Computed values

- P63/mmc Ti(0001) on F-43m TiPtSn(110): r2SCAN+rVV10 with HSE06 band edges (remark: this method failed a lab check: a barrier's change between two metals on one substrate) n-type barrier height 0.70 eV, p-type barrier height 0.51 eV
- Ga- or In-site Sc at the In0.25Ga0.75As-on-GaAs(001) interface, 1.56×10¹⁴ per cm²: DFT (r2SCAN) E(Ga site, bulk GaAs) − E(main interface site) 0.28 eV, energy change on moving the impurity from the main interface site to the Ga site in the 7th atomic layer of GaAs 0.28 eV, energy of the impurity replacing Ga in the third atomic layer of GaAs with respect to the main interface site 0.24 eV, E(Ga site, 1st atomic layer of GaAs) − E(main interface site) 0.20 eV, dopant energy on the In lattice site in the second In0.25Ga0.75As atomic layer from the interface, relative to the primary interface site 0.30 eV, dopant energy on the Ga lattice site in the second In0.25Ga0.75As atomic layer from the interface, relative to the primary interface site 0.00 eV
- cubic C(110)/rhombohedral Ba2BiSbO6(10-14) interface: r2SCAN+rVV10 with HSE06 band edges E_v(C) - E_v(Ba2BiSbO6) -0.05 eV, E_c(C) - E_c(Ba2BiSbO6) 2.55 eV
- hexagonal GaS(0001) contacted by monoclinic MoO2(010): r2SCAN+rVV10 with HSE06 band edges (remark: this method failed a lab check: a barrier's change between two metals on one substrate) n-type barrier height 2.12 eV, p-type barrier height 0.15 eV
- Cmcm SrSn(111) on Pm-3n Cr3Si(110): r2SCAN+rVV10 work per unit area to separate the interface into two free surfaces 2.52 J/m^2, shortest nearest-neighbor distance across the interface 2.64 Å, ΔΦ (SrSn relative to Cr3Si) -0.78 eV
- orthorhombic perovskite NaMgF3(001)/β-Ba2TiO4(10-1) interface: r2SCAN+rVV10 with HSE06 band edges E_v(NaMgF3) - E_v(Ba2TiO4) -3.59 eV, E_c(NaMgF3) - E_c(Ba2TiO4) 0.25 eV
- hexagonal C(0001) on top of rhombohedral AlF3(0001): r2SCAN+rVV10 (remark: this method failed a lab check: work of separation) work per unit area to separate the interface into two free surfaces 0.17 J/m^2
- hexagonal WSe2(0001) contacted by bcc Cr(110): r2SCAN+rVV10 with HSE06 band edges (remark: this method failed a lab check: a barrier's change between two metals on one substrate) n-type barrier height 0.57 eV, p-type barrier height 0.85 eV
- stack of two CrPSe4 monolayers: r2SCAN+rVV10 interlayer normal stiffness 47.0 GPa/nm, interlayer shear force constant per unit area 17.4 GPa/nm, interlayer gap measured between outermost atom centers 2.557 Å
- In0.5625Ga0.4375P/Al0.4375Ga0.5625As on GaAs(110): HSE06 + SOC E_c(Al0.4375Ga0.5625As) - E_c(In0.5625Ga0.4375P) 0.261 eV, E_v(In0.5625Ga0.4375P) - E_v(Al0.4375Ga0.5625As) -0.191 eV, calculated band gap E_g of In0.5625Ga0.4375P 1.851 eV, calculated band gap E_g of Al0.4375Ga0.5625As 1.921 eV
- largely disordered NiTa on amorphous HfO2 with 2 O/nm² between them: r2SCAN with HSE06 band edges (remark: a learned potential made the glass; doubtful) p-type barrier height 4.012 eV
- orthorhombic Te2SO7(010) on top of tetragonal BaTe2(100): r2SCAN+rVV10 work per unit area to separate the interface into two free surfaces 0.33 J/m^2, shortest nearest-neighbor distance across the interface 2.68 Å, interfacial dipole 2.37 eV
- ScZn/GaN(0001) interface: r2SCAN with HSE06 band edges (remark: this method failed its lab check) n-type barrier height 0.48 eV, p-type barrier height 2.67 eV
- crystalline NbTaN2 on top of HfSiO4, with 2 interfacial O atoms per nm²: r2SCAN with HSE06 band edges (remark: a learned potential made the glass; doubtful) p-type barrier height 4.331 eV
- fcc Pb(111) on top of kagome CoSn(0001): r2SCAN+rVV10 work per unit area to separate the interface into two free surfaces 2.01 J/m^2, shortest nearest-neighbor distance across the interface 2.54 Å, ΔΦ (Pb relative to CoSn) -0.99 eV
- P63/mmc Er(0001) on I4/mmm Ca4P2O(001): r2SCAN+rVV10 with HSE06 band edges (remark: this method failed a lab check: a barrier's change between two metals on one substrate; 4f levels left out) n-type barrier height -0.04 eV, p-type barrier height 2.08 eV
- cubic LiI(100) contacted by tetragonal Nb21S8(110): r2SCAN+rVV10 with HSE06 band edges (remark: this method failed a lab check: a barrier's change between two metals on one substrate) n-type barrier height 1.91 eV, p-type barrier height 3.05 eV
- P-4m2 InGaAs2(100) [zincblende (110)] on Fd-3m MgRh2O4(110): r2SCAN+rVV10 work per unit area to separate the interface into two free surfaces 2.15 J/m^2, shortest nearest-neighbor distance across the interface 1.85 Å, interfacial dipole 0.36 eV
- orthorhombic Ag3PS4(100) contacted by cubic SrTl(110): r2SCAN+rVV10 with HSE06 band edges (remark: this method failed a lab check: a barrier's change between two metals on one substrate) n-type barrier height 0.50 eV, p-type barrier height 1.80 eV
- crystalline W3TiC4 on top of HfSiO4: DFT (r2SCAN) (remark: a learned potential made the glass; this method failed its lab check) effective gate work function φ_m,eff 4.650 eV
- B substituting for Si at the WSi2(110)/Si(001) interface, 1.12×10¹⁴ per cm²: DFT (r2SCAN) (remark: an idealized interface; this method failed its lab check) electron barrier height 0.56 eV, hole Schottky barrier height 0.22 eV
- NbB2/InP(110) interface: DFT (r2SCAN) areal energy density of the interface 1.18 J/m^2
- HfZn2 on c-BN(110): DFT (r2SCAN) areal energy density of the interface 2.49 J/m^2
- orthorhombic SiSe2(010) contacted by β-Mo2N(001): r2SCAN+rVV10 with HSE06 band edges (remark: this method failed a lab check: a barrier's change between two metals on one substrate) n-type barrier height 1.43 eV, p-type barrier height 1.22 eV